{"compound": "Na4Ta3NbO12", "space_group": "Im-3m", "method": "HISS", "calculated band gap [eV]": 4.25}
{"compound": "LaCN2F", "space_group": "Cmcm", "method": "HSE06", "calculated band gap [eV]": 3.95}
{"compound": "sodium lanthanum rubidium telluride (NaLa₂RbTe₄)", "space_group": "#10", "method": "HSE06", "calculated band gap [eV]": 2.20}
{"compound": "Pt₄Au intermetallic", "space_group": "#87", "method": "HISS", "remark": "doubtful: it relaxed to a cell whose proportions differ from the given one's by over 8%", "calculated band gap [eV]": 0.00}
{"compound": "MnRu₂Ga intermetallic", "space_group": "#166", "method": "vdW-DF2", "calculated band gap [eV]": 0.00}
{"compound": "ZrNBr", "space_group": "R-3m", "method": "GW (G0W0 from r²SCAN)", "calculated band gap [eV]": 2.46}
{"compound": "Na₂GeN₂", "space_group": "#139", "system": "under biaxial strain of -0.75% in the (100) plane", "method": "HSE06", "calculated band gap [eV]": 1.45}
{"compound": "Ga₃CuSb₂Te₂", "space_group": "#115", "method": "HISS", "calculated band gap [eV]": 1.01}
{"compound": "K₅PS", "space_group": "#123", "method": "HSE06", "calculated band gap [eV]": 1.25}
{"compound": "Mg₄YSc₃Ir₂ intermetallic", "space_group": "#38", "method": "HSE06", "calculated band gap [eV]": 0.00}
{"compound": "cesium sodium osmium oxide (CsNaOsO₄)", "space_group": "#82", "system": "under biaxial strain of -1.5% in the (100) plane", "method": "MGGAC", "calculated band gap [eV]": 1.75}
{"compound": "radium titanium oxide (RaTiO₃)", "space_group": "#221", "system": "at the lattice parameters of RaHfO₃", "method": "DD-r²SCANH", "calculated band gap [eV]": 2.97}